Crystal; Symmetry; System; Method; Result
orthorhombic FeSe2; -; +1% biaxial strain in the (010) plane; SevenNet-l3i5 (machine-learned potential); "energy relative to the unstrained structure 1.884 meV per atom; average in-plane stress (σxx + σyy)/2 (tensile > 0) 1.812 GPa"
Ti2CSi; #59; at 3 GPa; TPSS; theoretical energy gap 0.00 eV
RuPtCu2Al8; #5; -; SevenNet-l3i5 (machine-learned potential); average volume per atom 15.5 Å3/atom
trigonal Te; #154; -; DFT-LDA; lowest ω_opt(Γ) (< 0 if imaginary) 81.51 cm⁻¹
CsCdCl3; #166; on the lattice of CsMnCl3; GGA-PBEsol; "mean nearest-neighbour distance 2.770 Å; ⟨d⟩ from the Cd site to its 6 NNs 2.576 Å"
Ga2AlInO6; #146; at 2 GPa; GGA-PBE; theoretical energy gap 2.73 eV
BaPd2Sb2; #123; +2% biaxial strain in the (001) plane; GGA-PBEsol; average volume per atom 25.3 Å3/atom
Rb2NaFeF6 elpasolite; -; -; r²SCAN; magnetic moment 0.50 μ_B/atom